DFT results

According to GGA-PBEsol, B2LuO6Ti in R-3, No. 148 (remark: doubtful: it includes the strain energy of another functional's geometry) has an energy of mixing from LuBO3 and TiBO3 in the R-3c structure of 15.30 meV/atom.